DFT results

r²SCAN predicts that c-BN:Si (F-43m) with Si_N on 3.12% of N sites, 2.7×10²¹ cm⁻³ (periodic array of neutral dopants, at the undoped r2SCAN lattice, site symmetry 3m, no spin-orbit coupling) (remark: not checked against measurements; another form is close in energy, and other methods may prefer it) has a shift on doping of the fourth-lowest level into which the valence band edge splits (majority spin) of 1.625 eV and a spectral weight of the fourth-lowest level into which the valence band edge splits (majority spin) of 16 %. TASK on r²SCAN geometries predicts that 4H-SiC (P63mc) with a substitutional O concentration of 3.0×10²¹/cm³ (6.25% of Si lattice sites) (periodic array of neutral dopants, site beside 4 C (quasi-cubic), at the undoped r2SCAN lattice, site symmetry m, no spin-orbit coupling) (remark: not checked against measurements; the structure may be peculiar to so small a cell; another form is close in energy, and other methods may prefer it; the valence band edge is ill-defined) has a shift on doping of the fourth-lowest level into which the valence band edge splits of 0.524 eV and a spectral weight of the fourth-lowest level into which the valence band edge splits of 25 %.